Simulation summary

Y3Mg3PtAu2 (P-62m)
functional: r²SCAN
Im ε_inter at ħω = 0.5 eV: 77
Im ε_inter at ħω = 0.75 eV: 53
Im ε_inter at ħω = 1 eV: 32
Im ε_inter at ħω = 1.25 eV: 23
Im ε_inter at ħω = 1.5 eV: 15
Im ε_inter at ħω = 2 eV: 17

Y3Rh4B4C3 (I4/mmm)
functional: r²SCAN
absorption cross section per unit volume of a small sphere in water from 400 to 700 nm: 18 μm²/μm³
absorption cross section per unit volume of a small sphere in water from 700 to 1350 nm: 6.7 μm²/μm³

Ba5Pd2 (C2/c)
functional: r²SCAN
remark: elastically unstable
density ρ: 4.97 g cm⁻³

La2MgIr4P3 (P-4m2)
functional: r²SCAN
unscreened plasma energy of the conduction electrons: 2.98 eV
minimum unscreened ħω_p over polarizations: 2.85 eV
lowest plasmon energy: 16.45 eV
solar absorptivity of the opaque material: 52 %
fraction of daylight transmitted by a 10-nm-thick film: 26 %
width of the hyperbolic region: 0.00 eV

Ba12Ag6Ga (Im-3)
functional: r²SCAN
first-neighbor distance r(Ag–Ag): 2.82 Å
nearest-neighbour bond length d(Ba–Ag): 3.33 Å
nearest-neighbour bond length d(Ba–Ga): 4.03 Å

CuAs2F8 (C2/m)
functional: r²SCAN+U+rVV10
ΔE_hull: 120 meV/atom
density ρ: 3.67 g cm⁻³

ScNi4Zn (F-43m)
functional: r²SCAN
remark: metallic, and in good metals electrons carry most of the heat
electronic heat conductivity λe at 300 K by the Wiedemann–Franz–Lorenz law: 51 W m-1 K-1
bulk modulus divided by modulus of rigidity: 2.23
longitudinal elastic wave velocity (vl): 5.92 km s⁻¹
sound velocity vT (shear mode): 3.14 km s⁻¹
mean sound speed: 3.50 km s⁻¹
ΘD: 450 K
amorphous limit of the lattice thermal conductivity: 1.3 W m-1 K-1

RbMnSbCl6 (P312)
functional: r²SCAN+U+rVV10
size of the Mn NMR quadrupolar coupling CQ: 1.24 MHz
highest zero-field quadrupole resonance frequency of the Mn nuclei: 0.371 MHz
principal EFG component Vzz at the Sb site: 0.34 ×10²¹ V/m²
electric field gradient asymmetry η at the antimony nucleus: 0.03
size of the Sb NMR quadrupolar coupling CQ: 4.49 MHz
highest zero-field quadrupole resonance frequency of the Sb nuclei: 1.35 MHz